First-principles data

NbNO2F6 (space group C2/m, #12) was studied in r2SCAN+D3(BJ), where its density equals 3.181 g/cm³.

Within r²SCAN, Pb2Ge2SSe3 (space group Cmmm, #65) is found to have a density of 6.745 g/cm³, a mean distance to the nearest neighbour of 2.904 Å, a lattice constant a of 8.312 Å, a lattice constant b of 11.84 Å, a lattice constant c of 4.147 Å and a mean distance from the Pb site to its 6 nearest neighbours of 2.944 Å.

Within r²SCAN, Sn3CGe2 (space group P-4m2, #115) is found to have a density of 5.904 g/cm³, a mean distance to the nearest neighbour of 2.461 Å, a lattice constant a of 4.069 Å, a lattice constant c of 17.44 Å and a mean distance from the Sn site to its first shell of neighbours of 2.464 Å.

C26H10N4Te4 (space group P-1, #2) was studied in r2SCAN+D3(BJ), where its density equals 2.479 g/cm³, its mean distance to the nearest neighbour equals 1.272 Å, its lattice constant a equals 7.778 Å, its lattice constant b equals 7.931 Å, its lattice constant c equals 9.828 Å and its mean distance from the Te site to its 2 nearest neighbours equals 2.082 Å.

Within HSE, FrAg2CuS2 (space group C2/m, #12) is found to have a density of 4.725 g/cm³, a mean distance to the nearest neighbour of 2.507 Å, a lattice constant a of 9.847 Å, a lattice constant b of 6.012 Å, a lattice constant c of 6.728 Å and a β of the conventional cell of 91.72 °.

U2CoPtPb (space group Pmc2_1, #26) was studied in GGA-PBEsol, where its density equals 15.77 g/cm³, its mean distance to the nearest neighbour equals 2.723 Å, its lattice constant a equals 3.362 Å, its lattice constant b equals 7.586 Å, its lattice constant c equals 7.739 Å and its mean distance from the Pb site to its 14 nearest neighbours equals 3.231 Å.

Within r²SCAN, W3Mo5 (space group Imm2) is found to have a density of 13.60 g/cm³, a mean distance to the nearest neighbour of 2.732 Å, a lattice constant a of 3.158 Å, a lattice constant b of 4.468 Å, a lattice constant c of 17.85 Å and a mean distance from the W site to its 14 nearest neighbours of 2.916 Å.

Within r²SCAN, ordered InAs0.5P0.5 (space group Imma, #74) is found to have a density of 6.358 g/cm³, a mean distance to the nearest neighbour of 2.755 Å, a lattice constant a of 5.601 Å, a lattice constant b of 5.603 Å and a lattice constant c of 22.34 Å.

BiSb5Te9 (space group P3m1, #156) was studied in r2SCAN+D3(BJ), where its density equals 6.579 g/cm³, its mean distance to the nearest neighbour equals 3.040 Å, its lattice constant a equals 4.301 Å, its lattice constant c equals 30.98 Å and its mean distance from the Bi site to its 6 nearest neighbours equals 3.143 Å.

Cs2CaSnO4 (space group P2/m) was studied in r²SCAN, where its density equals 5.755 g/cm³, its mean distance to the nearest neighbour equals 2.380 Å, its lattice constant a equals 6.049 Å, its lattice constant b equals 3.455 Å, its lattice constant c equals 7.063 Å and its β of the conventional cell equals 107.2 °.

Within GGA-PBEsol, CsScS2 (space group P6_3/mmc, #194) is found to have a density of 4.051 g/cm³, a mean distance to the nearest neighbour of 2.792 Å, a lattice constant a of 3.828 Å and a mean distance from the Sc site to its 6 nearest neighbours of 2.603 Å.

ZnMoH6 (space group R-3m) was studied in r²SCAN, where its density equals 5.615 g/cm³, its mean distance to the nearest neighbour equals 1.681 Å, its lattice constant a equals 3.503 Å, its lattice constant c equals 13.97 Å and its mean distance from the H site to its 2 nearest neighbours equals 1.612 Å.

Within GGA-PBEsol, TaCo3 (space group I4/mmm, #139) is found to have a density of 12.64 g/cm³, a mean distance to the nearest neighbour of 2.545 Å, a lattice constant a of 3.600 Å, a lattice constant c of 7.254 Å and a mean distance from the Ta site to its 12 nearest neighbours of 2.552 Å. In experiments on TaCo3 (α, Cu3Au type, Pm-3m), the density is 12.25 g/cm³ (X-ray density, metastable phase, X-ray diffraction).

Within r²SCAN, Pd2Te (space group P63/mmc) is found to have a density of 9.651 g/cm³, a mean distance to the nearest neighbour of 2.696 Å, a lattice constant a of 3.954 Å, a lattice constant c of 8.654 Å and a mean distance from the Pd site to its 7 nearest neighbours of 2.726 Å.

Within GGA-PBEsol, YbMn2Sn2 (space group I4/mmm) (remark: not the ground state) is found to have a density of 8.592 g/cm³, a mean distance to the nearest neighbour of 2.708 Å, a lattice constant a of 4.095 Å, a lattice constant c of 11.99 Å and a mean distance from the Sn site to its 5 nearest neighbours of 2.635 Å.

Within rev-vdW-DF2, Hf3SSe3Te2 (space group Cm, #8) is found to have a density of 7.424 g/cm³, a mean distance to the nearest neighbour of 2.668 Å, a lattice constant a of 14.28 Å, a lattice constant b of 3.773 Å, a lattice constant c of 9.233 Å and a β of the conventional cell of 107.7 °.

Hf2Te3OCl4 (space group Cm, #8) was studied in HSE06+D3, where its density equals 5.678 g/cm³, its mean distance to the nearest neighbour equals 2.414 Å, its lattice constant a equals 6.418 Å, its lattice constant b equals 11.99 Å, its lattice constant c equals 7.222 Å and its β of the conventional cell equals 109.1 °.

Lu2Bi4O9 (space group C2/m) was studied in r²SCAN, where its density equals 9.672 g/cm³, its mean distance to the nearest neighbour equals 2.204 Å, its lattice constant a equals 17.84 Å, its lattice constant b equals 3.861 Å, its lattice constant c equals 6.705 Å and its β of the conventional cell equals 98.75 °.

LuTeF (space group Cmcm, #63) was studied in rev-vdW-DF2, where its density equals 7.632 g/cm³, its mean distance to the nearest neighbour equals 2.503 Å, its lattice constant a equals 5.927 Å, its lattice constant b equals 11.48 Å, its lattice constant c equals 4.113 Å and its mean distance from the Lu site to its first shell of neighbours equals 2.270 Å.

Ca4N2HCl (space group R-3m, #166) was studied in r²SCAN, where its density equals 2.660 g/cm³, its mean distance to the nearest neighbour equals 2.519 Å, its lattice constant a equals 3.615 Å, its lattice constant c equals 37.21 Å and its mean distance from the Ca site to its first shell of neighbours equals 2.505 Å.

Nb2IrGe2 (space group P4/mbm, #127) was studied in r²SCAN, where its density equals 10.76 g/cm³, its mean distance to the nearest neighbour equals 2.537 Å, its lattice constant a equals 6.239 Å, its lattice constant c equals 4.149 Å and its mean distance from the Nb site to its 15 nearest neighbours equals 3.015 Å.

Within HSE06+D3, C8H7BrS2 (space group P-1, #2) is found to have a density of 1.800 g/cm³, a mean distance to the nearest neighbour of 1.266 Å, a lattice constant a of 7.499 Å, a lattice constant b of 7.745 Å, a lattice constant c of 8.314 Å and a mean distance from the S site to its first shell of neighbours of 1.513 Å.

Within HSE, Cs2CdSnTeSe3 (space group Cmm2) is found to have a density of 4.923 g/cm³, a mean distance to the nearest neighbour of 2.865 Å, a lattice constant a of 12.34 Å, a lattice constant b of 12.89 Å and a lattice constant c of 7.309 Å.

Within GGA-PBEsol, Co5PdGe3 (space group Amm2, #38) is found to have a density of 9.333 g/cm³, a mean distance to the nearest neighbour of 2.315 Å, a lattice constant a of 3.556 Å, a lattice constant b of 10.46 Å, a lattice constant c of 5.919 Å and a mean distance from the Co site to its first shell of neighbours of 2.520 Å.